DFT results

| Compound | Space group | Case | Method | Result |
|---|---|---|---|---|
| tetragonal AuNa2PO4 | I-42m, #121 | on the lattice of Na2AgPO4 | r²SCAN+D3(BJ)-ATM | calculated lowest direct bandgap 1.706 eV |
| MgInGaO4 | R3m | -1% biaxial strain in the (0001) plane | PBEsol | atomic volume 11.5 Å3/atom |
| orthorhombic Zn4ScCa | Pmmm, #47 | +2% biaxial strain in the (001) plane | PET-MAD-S 1.6 (machine-learned potential) | lowest zone-center optical phonon frequency (negative if imaginary) 83.32 cm^-1 |
| PbSnSe2 | R3m | - | optB88-vdW | calculated lowest direct bandgap 0.944 eV |
| SrNi2In3 | P6/mmm | - | BLYP | atomic volume 23.1 Å3/atom |
| Ti5VC3 | P31m | - | RPA@r²SCAN | formation energy from the elements -0.60 eV/atom |
| rhombohedral SbAsP6 | R3, #146 | - | r2SCAN | calculated Eg 1.02 eV |
| AlNbO4 | F-43m | - | LDA+U | calculated lowest direct bandgap 5.024 eV |
| LaRh2In2B | P4/mmm | - | HSE06 | formation energy from the elements -0.65 eV/atom |
| NbTaRuC | P-6m2 | - | optB88-vdW | atomic volume 14.0 Å3/atom |
| tetragonal ZnFe2Y3 | P4/mmm, #123 | - | LDA | magnetic moment 0.55 μB per atom |
| trigonal ordered LiSr0.5Ca0.5As | P-3m1, #164 | - | HSE06 | atomic volume 22.1 Å3/atom |